Calculated properties

surface-hydroxylated (-111)-oriented monoclinic HfO<sub>2</sub> carrying 2.3 terminally bound and 2.3 bridged OH per nm², reaction SiMe3(NMe2) → SiMe3* + NMe2* (with further changes of bonds; SiMe3(NMe2) = (dimethylamino)trimethylsilane), 1.31 nm² cell by r²SCAN+rVV10 (remark: other bonds change too) => d(Si–O) of the new bond in the product 1.63 Å, d(N–Hf) of the new bond in the product 2.36 Å
α-cristobalite SiO2(101) with 4.9 single silanols per nm², reaction O-H* + SiHCl3 → O-SiCl3* + H2 (first ligand exchange), 1.63 nm² cell by r²SCAN+rVV10 => d(Si–O) of the new bond in the product 1.59 Å
clean MgO(100), reaction SiMe3(NMe2) → SiMe3* + NMe2* (dissociative adsorption), 1.41 nm² cell by r²SCAN+rVV10 => d(Si-O) of the new bond, product 1.70 Å, d(N-Mg) of the new bond, product 2.08 Å
β-Si<sub>3</sub>N<sub>4</sub>(0001) (Cl: 6.0 nm⁻², NH: 6.0 nm⁻²), etch step (*N)2(*NH)SiCl + H2O(g) → (*N)2(*NH)Si(OH) + HCl(g) (H2O replacing Cl), 1.50 nm² cell by r²SCAN+rVV10 => d(Si–O) of the new bond in the product 1.63 Å
hydroxylated α-Al<sub>2</sub>O<sub>3</sub> substrate, (0001) face, bridging OH site density 15.3 nm⁻², reaction O-H* + SiH2(NEt2)2 → O-SiH2(NEt2)* + HNEt2 (first ligand exchange), 1.37 nm² cell by r²SCAN+rVV10 => d(Si-O) of the new bond, product 1.62 Å
Si<sub>0.5</sub>Ge<sub>0.5</sub>(100) with coadsorbed OH (on every dimer Si) and H (on every dimer Ge) in an alternating-side pattern along the row, etch step (*Ge)(*GeH)(*Si)Si(OH) + H2O(g) → (*Ge)(*Si)Si(OH)2 + *GeH2 (H2O breaking the Si-Ge dimer bond), at the Si that starts bonded to O at 1.66, Si at 2.36, Ge at 2.40 and Ge at 2.46 Å, whose 2.46 Å bond breaks, 1.22 nm² cell by r²SCAN+rVV10 (remark: one random arrangement of the alloy) => d(Si–O) of the new bond in the product 1.65 Å, d(Ge–H) of the new bond in the product 1.53 Å
amorphous Si<sub>2</sub>N<sub>2</sub>O with surface coverages of 1.7 nm⁻² for NH<sub>2</sub>, 3.4 nm⁻² for OH and 3.4 nm⁻² for NH, reaction O-H* + SiCl4 → O-SiCl3* + HCl, 1.18 nm² cell by r²SCAN+rVV10 (remark: its edge-sharing tetrahedra may be unusually reactive; one patch of a glass that a learned potential made; the slab has a lower form) => d(Si–O) of the new bond in the product 1.60 Å
Si(111), with one F on each top Si atom, etch step (*Si)3SiF + H2O(g) → (*Si)2SiF(OH) + *SiH (H2O breaking the Si-Si back bond), 1.15 nm² cell by r²SCAN+rVV10 => d(Si–O) of the new bond in the product 1.65 Å, d(Si–H) of the new bond in the product 1.50 Å
amorphous InGaZnO<sub>4</sub> with 6.9 OH/nm², reaction O-H* + Si(OEt)4 → O-Si(OEt)3* + EtOH (first ligand exchange), 1.16 nm² cell by r²SCAN+rVV10 (remark: one patch of a glass that a learned potential made) => d(Si-O) of the new bond, product 1.60 Å
amorphous MoO<sub>3</sub> with 4.1 OH/nm² (model of the native oxide on Mo), reaction SiMe3(NMe2) → SiMe3* + NMe2* (SiMe3(NMe2) = (dimethylamino)trimethylsilane), 1.46 nm² cell by r²SCAN+rVV10 (remark: one patch of a glass that a learned potential made) => d(Si–O) of the new bond in the product 1.67 Å, d(N–Mo) of the new bond in the product 1.91 Å
hydroxylated (-111) surface of monoclinic ZrO<sub>2</sub>, with 4.5 bridging OH groups per nm², reaction O-H* + SiMe3(NMe2) → O-SiMe3* + HNMe2 (SiMe3(NMe2) = (dimethylamino)trimethylsilane), 1.33 nm² cell by r²SCAN+rVV10 => d(Si–O) of the new bond in the product 1.65 Å
clean ZnO(10-10) surface (wurtzite, B4), reaction SiMe3(NMe2) → SiMe3* + NMe2* (dissociative adsorption), 1.34 nm² cell by r²SCAN+rVV10 (remark: a structure isn't fully relaxed; charge probably enters the slab's conduction band, so it's sensitive to the k-mesh and method) => d(Si-O) of the new bond, product 1.70 Å, d(N-Zn) of the new bond, product 1.89 Å
GaN(0001), with OH on three in four of the top Ga atoms and H2O on the rest, reaction O-H* + SiMe3(NMe2) → O-SiMe3* + HNMe2 (first ligand exchange), 1.05 nm² cell by r²SCAN+rVV10 (remark: the polar slab has an unscreened field) => d(Si-O) of the new bond, product 1.64 Å